Simulation summary

At the r2SCAN level, a F–H defect pair (F_O–H_i) in baddeleyite-type HfO2 (charge state -2, 4-fold coordinated O site, C1 symmetry) shows a bond length H-Hf (the shortest at the defect) of 1.922 Å, a bond length F-Hf (the shortest at the defect) of 2.087 Å and a net spin moment of 0 μB.